{"formula": "MnFe3Ni2", "sg": "C2/m", "case": "(001)-oriented surface, 5.2 Å film", "xc": "optB88-vdW", "net magnetic moment μ [Bohr magnetons per atom]": 2.2}
{"formula": "cotunnite-type europous chloride", "case": "(010)-oriented surface, 6.6 Å film", "xc": "vdW-DF2", "net magnetic moment μ [Bohr magnetons per atom]": 2.3}
{"formula": "InMnF3", "sg": "C2/m", "case": "(100) surface, 10.8 Å film", "xc": "DFT (r2SCAN)", "remark": "not the ground state", "net magnetic moment μ [Bohr magnetons per atom]": 1.0}
{"formula": "Ir6CoGa5", "sg": "Immm", "xc": "DFT (r2SCAN)", "net magnetic moment μ [Bohr magnetons per atom]": 0.2}